Calculated properties

Te-doped GaAlAs2 (P-4m2, 1.56% of As sites substituted, 3.4×10²⁰ cm⁻³), ordered alloy, periodically repeated neutral dopants, lattice constants fixed at the undoped r2SCAN values, no SOC; r2SCAN (remark: not checked against measurements); Fermi energy measured from the bottom of the conduction band for rigid filling of the undoped host bands with as many electrons: 0.357 eV; density of states at E_F with the host bands unperturbed and E_F shifted to give the same electron concentration: 3.3e+21 per eV per cm³
amorphous In-Ga-Zn oxide (In:Ga:Zn = 1:4:1), O atom (bonded to 1 In and 2 Ga; 3.72 Å from the defect) at an O vacancy (charge 0; the missing O was bonded to 1 In and 3 Ga; nearest metals Ga at 1.5 Å, Ga at 2.0 Å, Ga at 2.4 Å, In at 2.5 Å and Ga at 3.2 Å); LAK on r2SCAN geometries (remark: such values missed their lab check; a learned potential made the glass); ¹⁷O quadrupole coupling constant (C_Q): -5.81 MHz